| compound | system | theory | remark | ΔE(free molecule + empty glass → pre-reaction complex) [eV] |
|---|---|---|---|---|
| amorphous-phase GeSe | reaction Ge-Ge + NH3 → Ge-NH2 + H-Ge of one molecule with one Ge-Ge bond, at one 2.5 Å bond picked for a low transition state, with the attacked Ge bonded to 4 Ge, and the leaving Ge to 3 Se and 1 Ge at angles of 92°, 93° and 148° to the bond | r²SCAN on r²SCAN+rVV10 geometries | not checked against measurements; a learned potential made the glass | 0.73 |